At the LDA level, Sb incorporated on the Si sublattice (Sb(Si)) (site 1 of 2) in CaLaAg₄Si₄ (calcium lanthanum silver silicide) (P4/mmm, no. 123) (1/16 substitution) shows a mean density of states in a window of roughly ±0.4 eV centred on E_F of 0.261 states/eV per atom.
According to EAM (force field), intermetallic Pd₄Ni₄Pt (I4/mmm, no. 139) has an atomic volume of 13.1 Å³ per atom.
At the GAM level, Se incorporated on the S sublattice (Se(S)) in Sc₄SbS₂ (P2₁/m, no. 11) (1/8 substitution) shows a mean density of states in a window of roughly ±0.4 eV centred on E_F of 0.593 states/eV per atom.
At the HSEsol+SOC level, a (0001) slab of intermetallic BaAu₃Bi₃ (P6₃/m, no. 176) (d_slab = 9.6 Å) shows a computed band gap of 0.00 eV.
At the r²SCAN level, P incorporated on the S sublattice (P(S)) (3-fold site) in Tl₂Cu₂ZrS₄ (thallium copper zirconium sulfide) (P1̄, no. 2) (1/12 substitution) shows a ΔE_sub of 1.93 eV.
At the PBEsol level, MgZn₅O₆ (magnesium zinc oxide) (C2/m, no. 12) shows a θ_D from the mean sound velocity of 532.8 K.
According to PET-OMat-S (machine-learned potential), a (101̄1) slab of GeSb₂Te₄ (R3̄m, no. 166) (d_slab = 11.0 Å) has a γ_surf of 0.19 J/m².
At the PBEsol level, the (010) surface of Hf2ZrTiN4 (C2/m) (4.7 Å film) shows a mean density of states in a window of roughly ±0.2 eV centred on E_F of 0.616 states/eV per atom.
According to HSE06, a neutral Sr-on-Li antisite defect (Sr(Li)) in Li₂BaSrSb₂ (lithium barium strontium antimonide) (P3̄m1, no. 164) (vs. pure elements, 24 atoms/cell) (remark: doubtful: it includes the strain energy of another functional's geometry) has an energy of formation of 1.54 eV.
According to LDA, Fe substituting for Ru in RuSn2 (I4/mcm) (25% Fe) has a mean density of states in a window of roughly ±0.4 eV centred on E_F of 0.705 states/eV per atom, a degree of spin polarisation around E_F of -22.04 %, a M_tot per cell of 2.195 μB and a largest single-site spin moment (m_max) of 2.018 μB.
At the PBEsol level, MoIr4Rh2Ga (P4/mmm) shows an atomic volume of 14.0 Å³ per atom.
At the PBEsol level, a (0 1 0) slab of intermetallic TiMn₂Pt₃ (Cmmm, no. 65) (d_slab = 17.7 Å) (remark: not the ground state) shows an electron work function of 4.65 eV.
At the GW (G0W0@r2SCAN) level, PbZrO3 (Pbam) shows a computed largest gap near E_F of 3.728 eV and a computed energy gap between occupied and unoccupied states of 3.728 eV.
At the PBEsol level, Sn₄Co₃FeLa₄N₄ (I4̄2m, no. 121) shows a ρ_calc of 7.739 g/cm3, an average nearest-neighbor distance of 2.291 Å, a cell parameter a of 5.431 Å, a unit-cell parameter c of 19.19 Å, an avg. distance from Co to its 8 NNs of 2.589 Å and an avg. distance from Fe to its 8 NNs of 2.619 Å.
At the PBEsol+DMFT level, Mn incorporated on the Fe sublattice (Mn(Fe)) in intermetallic FeRhPdZn (F4̄3m, no. 216) (1/8 substitution) shows a largest paramagnetic-state d-shell local moment at long times of 3.925 μB and a maximum instantaneous local moment of a d shell of 4.021 μB.
According to HSE06, a (0 0 1) slab of intermetallic MgAu₆Zn₅ (Immm, no. 71) (d_slab = 19.7 Å) has a mean density of states in a window of roughly ±0.2 eV centred on E_F of 0.237 states/eV per atom.